First-principles data

bare W(110) surface, MoCl5 adsorbed on a full inhibitor layer of pinacolborane (bound by HBpin → BC6H12O2* + ½ H2; 2.7 per nm²), 1.48 nm² supercell
functional: rev-vdW-DF2//r2SCAN+rVV10
remark: not checked against measurements; it binds more strongly between the inhibitors; the adsorbed precursor is ionized, so this holds only at about one per cell
adsorption energy for molecular (undissociated) adsorption, negative if favourable: -1.81 eV

(110) face of silicon in which every outermost atom carries one hydrogen atom, reaction Si-H* + Si3H8 → Si-SiH3* + SiH3(SiH3), 1.25 nm² supercell
functional: rev-vdW-DF2//r2SCAN+rVV10
remark: r2SCAN+rVV10 missed its lab check on barriers
ΔE‡ (from the adsorbed state): 2.33 eV
transition-state level, with the zero of energy at the separated reactants: 1.97 eV

Si0.5Ge0.5(100) with Si–Ge dimers each carrying OH on the Si and H on the Ge, the OH alternating sides along the row, reaction O-[C3H9Si]* + MoCl5 → O-MoCl4* + [C3H9Si]Cl at a full inhibitor layer of (dimethylamino)trimethylsilane (bound by SiMe3(NMe2) + H* → SiC3H9* + C2H7N; 3.3 per nm²), 1.22 nm² supercell, gas pressure 10 Pa
functional: transition-state theory on HSE06-D3(BJ)//r2SCAN+rVV10
remark: not checked against measurements; a higher saddle may lie on the way; an electron may have moved between the precursor and the surface; from a constrained structure, not a true saddle; its electronic state is in doubt; one random arrangement of the alloy; with estimated vibrations
E_a(from adsorbed state, 400 °C) in the Arrhenius rate law: 3.69 eV
log10(k/s⁻¹) from the adsorbed state at 400 °C: -14.8

a-HfO2 slab with 6.7 surface OH per nm², reaction [C4H10O3Si]H* + HfCl4 → [C4H10O3Si]HfCl3* + HCl at a full inhibitor layer of butyltrihydroxysilane (bound by Si(nBu)(OH)3 + OH* → SiC4H11O3* + H2O; 4.2 per nm²), less one molecule per cell,, 1.19 nm² supercell, gas pressure 10 Pa
functional: transition-state theory on rev-vdW-DF2//r2SCAN+rVV10
remark: not checked against measurements; an unconfirmed saddle; one patch of a glass that a learned potential made; the reference layer relaxed to a lower form; with estimated vibrations
log10(k/s⁻¹) from the adsorbed state at 250 °C: 2.0

a-SiO2 slab with 4.1 surface OH per nm², reaction O-H* + Ir(MeCp)(chd) → O-Ir(MeCp)(chd·H)* (Ir(MeCp)(chd) = (1,3-cyclohexadiene)(methylcyclopentadienyl)iridium) at a full inhibitor layer of (dimethylamino)trimethylsilane (bound by SiMe3(NMe2) + H* → SiC3H9* + C2H7N; 2.8 per nm²), 1.45 nm² supercell, gas pressure 10 Pa
functional: transition-state theory on ωB97M-V//r2SCAN+rVV10
remark: not checked against measurements; from a constrained structure, not a true saddle; one patch of a glass that a learned potential made; the final products' energy is unknown; the slab has a lower form; with estimated vibrations
log10(r_net / s⁻¹) per site at 150 °C, competing reactions neglected: -61.4
log10(r_net / s⁻¹) per site at 250 °C, competing reactions neglected: -50.0
log10(r_net / s⁻¹) per site at 350 °C, competing reactions neglected: -42.2

hydroxylated (0001) surface of wurtzite ZnO with 5.6 bridging OH groups per nm², reaction C3H9OSi* + H* → C3H10OSi at a full inhibitor layer of (dimethylamino)trimethylsilane (bound by SiMe3(NMe2) + H* → SiC3H9* + C2H7N; 2.8 per nm²), 1.44 nm² supercell
functional: r2SCAN+rVV10
remark: this method missed its lab check on layers' densities and losses; the polar slab has an unscreened field; the saddle may be that of another motion
activation barrier: 1.57 eV

a-Si3N4 with 4.3 NH2/nm² and 4.3 NH/nm², MoCl5 adsorbed on a full inhibitor layer of phenol (bound by phenol → C6H5O* + H*; 1.7 per nm²), less one molecule per cell,, 1.16 nm² supercell, gas pressure 10 Pa
functional: transition-state theory on r2SCAN+rVV10
remark: not checked against measurements; its electronic state is in doubt; one patch of a glass that a learned potential made; the slab has a lower form; with estimated vibrations
log₁₀ of the equilibrium fractional surface coverage of the undissociated molecule at 400 °C, reactions excluded: -4.0

amorphous WO3 with 4.1 OH per nm² (a model of tungsten's native oxide), reaction C6H11O* + H2 → C6H12O + H* at a full inhibitor layer of 3-hexyne (bound by hexyne + H* → C6H11*; 2.7 per nm²), 1.46 nm² cell, gas at 10 Pa
functional: transition-state theory on r2SCAN+rVV10
remark: this method missed its lab check on layers' densities and losses; one patch of a glass that a learned potential made; the loss may only thin the layer
log10(r_net / s⁻¹) per site at 150 °C, competing reactions neglected: -24.9
log10(r_net / s⁻¹) per site at 250 °C, competing reactions neglected: -19.6
log10(r_net / s⁻¹) per site at 350 °C, competing reactions neglected: -16.0
log10(r_net / s⁻¹) per site at 450 °C, competing reactions neglected: -13.5